Task: estimate the r2SCAN result for SnCu2Sb (space group R-3m, no. 166) (on the lattice of Au2SnSb).
Answer: calculated band gap 0.00 eV

Task: estimate the r2SCAN result for Sc2HgSe2Te2 (space group C2, no. 5) (+3% biaxial strain in the (001) plane).
Answer: longest Te bond length in the first coordination shell 2.830 angstrom and perpendicular strain ε_⊥ along the (001) normal -2.292 %

Q: What does AM05 give for atokite (SnPd3) (+2.4% biaxial strain in the (001) plane) (remark: without LO-TO splitting)?
A: The maximum zone-center phonon frequency (no LO-TO splitting) is 205 cm^-1.

Q: What does PBEsol+DMFT give for K2MoBr6 (space group R-3)?
A: The largest lasting magnetic moment of any d shell in the paramagnetic regime is 1.889 μ_B, the largest unscreened (instantaneous) d-shell local moment is 2.347 μ_B and the ratio of the quasiparticle effective mass to the band mass is 3.146.

Task: estimate the MACE-MPA-0 (machine-learned potential) result for HfZr3C (space group Pm-3m) (remark: without LO-TO splitting).
Answer: maximum zone-center phonon frequency (no LO-TO splitting) 396 cm^-1

Task: estimate the r2SCAN result for NaAlS2 (space group C2).
Answer: calculated density 1.453 g cm⁻³, average nearest-neighbor distance ⟨d_NN⟩ 2.398 angstrom, cell length a 5.755 angstrom, b-axis lattice constant 13.56 angstrom, c 6.685 angstrom and lattice parameter β (conventional cell) 90.02 degrees

Task: estimate the r2SCAN result for PtPd3Ge2Si2 (space group Amm2) (on the lattice of PtNi3Ge2Si2).
Answer: density of states within about 0.2 eV of the Fermi energy 0.185 states/eV per atom

Q: What does PET-MAD-S 1.6 (machine-learned potential) give for Si6GeCSn4 (space group C2, no. 5)?
A: The lowest zone-center optical phonon frequency (negative if imaginary) is 80.16 cm^-1.

Task: estimate the r2SCAN result for Zn4Mn (space group Im-3m, no. 229) (remark: not the ground state).
Answer: density of states within about 0.4 eV of the Fermi energy 0.586 states/eV per atom, maximum phonon frequency at Γ (simulation cell) 302.9 cm^-1 and highest spin moment of any atom 3.434 μ_B

Task: estimate the r2SCAN result for Ta3RuVN5 (space group P3m1).
Answer: density of states within about 0.2 eV of the Fermi energy 0.387 states/eV per atom

Task: estimate the r²SCAN+rVV10+SOC result for InSnBi (space group F-43m) (remark: doubtful).
Answer: density of states within about 0.4 eV of the Fermi energy 0.412 states/eV per atom

Q: What does r2SCAN give for MgCN2 (space group R-3m, no. 166) (+1.5% shear strain between [11-20] and [1-100])?
A: The strain energy per atom is 0.419 meV per atom and the shear stress τ is 0.824 GPa.

Q: What does PBEsol give for AlLiS2 (space group I-42d, no. 122)?
A: The mean atomic volume is 19.6 Å3/atom.

Task: estimate the r2SCAN result for InSn (space group P4/mmm) (at 1 GPa) (remark: without LO-TO splitting).
Answer: maximum zone-center phonon frequency (no LO-TO splitting) 89 cm^-1

Task: estimate the PET-OMAD-S (machine-learned potential) result for wurtzite GaN (space group P6_3mc, no. 186).
Answer: bulk modulus K 182 GPa
In experiments on it, the bulk modulus is 195 GPa (wurtzite).

Task: estimate the HSEsol result for PtZrHfSe6 (space group P3m1, no. 156) (+3.38% shear strain between [11-20] and [1-100]).
Answer: calculated band gap 0.46 eV

Task: estimate the HSE06+BSE result for MgZnS2 (space group I-42d) (at 4 GPa).
Answer: index of refraction at 589 nm (excitons included) 2.371

Q: What does TM give for RhYLiP (space group F-43m, no. 216)?
A: The calculated band gap is 0.77 eV.

Q: What does BLYP give for AlNb2SiGe (space group Imm2, no. 44) (remark: doubtful: it relaxed to a cell whose proportions differ from the given one's by over 8%)?
A: The mean atomic volume is 17.2 Å3/atom.

Q: What does HSE06 give for MoPd4 (space group R-3m, no. 166)?
A: The density of states within about 0.2 eV of the Fermi energy is 0.463 states/eV per atom.

Task: estimate the HISS+SOC result for ordered PbSe0.8Te0.2 (space group R-3m, no. 166).
Answer: mean atomic volume 29.8 Å3/atom

Q: What does HSE06 give for Rh2FeSb (space group I4/mmm)?
A: The magnetic moment per atom is 0.89 μB per atom.
Measurements on Rh2FeSb (phase not stated) find a saturation moment per atom of 0.7 μB (77 K, in 7 kOe).

Task: estimate the PBEsol result for Ga2SiS (space group I-42d).
Answer: single-crystal elastic constant C33 102.8 GPa, single-crystal elastic constant C44 47.13 GPa, isotropic Poisson ratio (VRH) 0.266, polycrystalline P-wave velocity 5.467 km s⁻¹, transverse sound velocity v_t of the polycrystalline aggregate 3.086 km s⁻¹ and θ_D from elastic constants 368.6 K

Q: What does PBEsol give for LuSe2 (space group C2/m, no. 12)?
A: The lowest zone-center optical phonon frequency (negative if imaginary) is 52.06 cm^-1, the one-third of the trace of the high-frequency dielectric tensor is 9.548 and the orientationally averaged refractive index in the long-wavelength limit is 3.090.